DFT results

compound; functional; remark; defect formation energy [eV]
threefold vacancy beside Ti in HfO2 at Δμ(O) = −3 eV; r²SCAN (Freysoldt); Fermi level 2 eV below the conduction edge; 2.66